Simulation summary

Task: estimate the HSE06 result for tetragonal (P42/nmc) Hf₀.₅Zr₀.₅O₂ co-doped with Ga on 3.12% and Sc on 3.12% of the cation sites, with compensating vacancies on 1.56% of the O sites (cell and ions relaxed to zero stress, single Hf₁₅Zr₁₅GaScO₆₃ SQS cell) (remark: not checked against measurements; the tetragonal cell is distorted, and is tetragonal only on average).
Answer: mean high-frequency relative permittivity 4.52

Task: estimate the r²SCAN result for tetragonal (P42/nmc) ZrO2 with Ba on 3.12% of the cation sites and Mo on 3.12% of the cation sites (stress-free, one quasi-random Zr30BaMoO64 cell) (remark: not checked against measurements).
Answer: mean high-frequency relative permittivity 5.07

Q: What does LDA give for t-Hf₀.₇₅Zr₀.₂₅O₂:Ga (P42/nmc) with 12.5% Ga on the cation sublattice and 3.12% charge-compensating V_O on the O sublattice (cell and ions relaxed to zero stress, single Hf₂₁Zr₇Ga₄O₆₂ SQS cell) (remark: not checked against measurements; the tetragonal cell is distorted, and is tetragonal only on average)?
A: The mean high-frequency relative permittivity is 5.14.

Task: estimate the PBEsol result for m-ZrO₂ (space group P21/c) with substitutional Al at 3.12% of cation sites and H at 1.56% of anion sites (cell and ions relaxed to zero stress, single Zr₃₁AlO₆₃H SQS cell) (remark: not checked against measurements).
Answer: mean high-frequency relative permittivity 5.25

Task: estimate the HSE06 result for magnesium and niobium co-doped HfO₂, monoclinic P21/c polymorph, 6.25% and 12.5% of cation sites respectively (cell and ions relaxed to zero stress, single Hf₂₆Nb₄Mg₂O₆₄ SQS cell) (remark: not checked against measurements).
Answer: mean high-frequency relative permittivity 4.38

Q: What does PBEsol give for tetragonal (P42/nmc) Hf₀.₅Zr₀.₅O₂ co-doped with Al on 6.25% and Ti on 3.12% of the cation sites, with compensating vacancies on 1.56% of the O sites (cell and ions relaxed to zero stress, single Zr₁₅Hf₁₄Al₂TiO₆₃ SQS cell) (remark: not checked against measurements; the tetragonal cell is distorted, and is tetragonal only on average)?
A: The mean high-frequency relative permittivity is 5.24.

Q: What does r2SCAN+rVV10 give for Sr/Nb co-doped tetragonal HfO₂ (P42/nmc) with 6.25% Sr and 12.5% Nb on the cation sites (cell and ions relaxed to zero stress, single Hf₂₆Nb₄Sr₂O₆₄ SQS cell) (remark: not checked against measurements; the tetragonal cell is distorted, and is tetragonal only on average)?
A: The mean high-frequency relative permittivity is 4.79.

Task: estimate the LDA result for Ba/W co-doped tetragonal ZrO₂ (P42/nmc) with 3.12% Ba and 3.12% W on the cation sites (cell and ions relaxed to zero stress, single Zr₃₀BaWO₆₄ SQS cell) (remark: not checked against measurements).
Answer: mean high-frequency relative permittivity 5.59